Q: What does HSE06 hybrid DFT give for Cs2RbLaCl6 in C2/m, no. 12?
A: The computed min. direct gap is 6.59 eV and the computed E_gap with SO coupling is 6.42 eV.

Q: What does r2SCAN meta-GGA give for CaLa3Si8 in P-4m2, no. 115?
A: The average atomic basin volume of calcium from Bader analysis is 14.2 Å^3, the average atomic basin volume of lanthanum from Bader analysis is 22.4 Å^3 and the average atomic basin volume of silicon from Bader analysis is 22.3 Å^3.

Task: estimate the r²SCAN+U result for BiCr3(BO3)4 in R32, no. 155.
Answer: effective hole mass parallel to the ab plane 1.7 m_0 and m*h,∥c 1.4 m_0

Task: estimate the r²SCAN+rVV10 result for C11H12ClF3N2O2RuS in P-1.
Answer: number of electrons in occupied 3p states per Cl atom 5.5, occupied Cl 3p band centre relative to the VBM -1.77 eV, number of electrons in occupied 2p states per F atom 5.0 and occupied F 2p band centre relative to the VBM -6.95 eV

Q: What does r²SCAN+rVV10 give for Y4GaTe2S in P2/m, no. 10?
A: The G is 41.4 GPa, the E is 104 GPa, the ν is 0.25, the ρ is 5.64 g/cm3, the inverse volume compressibility is 68.8 GPa and the universal elastic anisotropy index is 1.2.

Task: estimate the r2SCAN meta-GGA result for Sc5NbGa6 in C2/m, no. 12.
Answer: Fermi-level density of states 0.56 per eV per atom

Task: estimate the r2SCAN meta-GGA result for La4NiIr in C2/m, no. 12.
Answer: C11 20.6 GPa, C12 17.4 GPa, C13 17.3 GPa, C22 57.6 GPa, C23 36.8 GPa and C33 53.5 GPa

Q: What does r2SCAN meta-GGA give for Ti4Pd4Au in I4/mmm, no. 139?
A: The number of electrons in occupied 3d states per Ti atom is 2.8, the occupied Ti 3d band centre relative to EF is -1.80 eV, the number of electrons in occupied 4d states per Pd atom is 9.3, the occupied Pd 4d band centre relative to EF is -3.67 eV, the number of electrons in occupied 5d states per Au atom is 9.6 and the occupied Au 5d band centre relative to EF is -5.51 eV.

Q: What does r²SCAN+rVV10 give for CeSe2Cl2 in C2/m, no. 12?
A: The average Bader charge of Ce is 1.99 e, the average Bader charge of Se is -0.35 e and the average Bader charge of Cl is -0.64 e.

Task: estimate the r²SCAN+rVV10 shifted to the HSE06 gap result for C7H6MnN4O2 in P21/c, no. 14.
Answer: static index of refraction (electronic only) 1.92, ε_inf 3.70, refractive index at 589 nm 2.00, Δn (long-wavelength limit) 0.181, 589 nm birefringence 0.218 and Abbe number (νd) 16

Task: estimate the r²SCAN+rVV10 result for TlPbGeTe3 in P21/m, no. 11.
Answer: magnitude of the Ge quadrupole coupling constant 31.9 MHz and highest-frequency Ge NQR line 5.29 MHz

Task: estimate the r2SCAN meta-GGA result for ZrZnIn in P63/mmc, no. 194.
Answer: number of electrons in occupied 4d states per Zr atom 3.3, occupied Zr 4d band centre relative to EF -1.88 eV, number of electrons in occupied 3d states per Zn atom 9.9, occupied Zn 3d band centre relative to EF -7.67 eV, number of electrons in occupied 5s states per In atom 1.2 and occupied In 5s band centre relative to EF -6.54 eV

Q: What does r²SCAN+rVV10 give for C14H7NaO8 in P-1?
A: The me* is 4.50 m_0.

Task: estimate the r2SCAN meta-GGA result for FeNiPt4 in Cmmm, no. 65 (remark: metallic, and in good metals electrons carry most of the heat).
Answer: electronic thermal conductivity at 300 K from the Wiedemann–Franz law (PBEsol) 160 W/(m K), B/G 2.50, speed of sound (longitudinal) 4.60 km/s, shear wave velocity 2.35 km/s, Debye velocity 2.63 km/s, Debye temperature TD 324 K and κL,min 0.89 W/(m K)

Task: estimate the r2SCAN meta-GGA result for Ba3In3Al2 in Cmcm, no. 63.
Answer: worst-axis ρ0λ 71.0 ×10⁻¹⁶ Ω m²

Task: estimate the r²SCAN+rVV10 result for C13H14BrCuN3O6 in P-1, no. 2.
Answer: first-neighbor distance r(H–O) 0.98 Å, first-neighbor distance r(H–C) 1.08 Å, first-neighbor distance r(N–O) 1.25 Å, first-neighbor distance r(N–C) 1.29 Å, first-neighbor distance r(C–O) 1.30 Å and shortest C–C bond length 1.37 Å